First-principles data

We ran r2SCAN meta-GGA on a neutral O vacancy in LaAsO4 (space group I41/a) (O-rich) and found that its formation energy E$_{f}$ is 3.03 eV.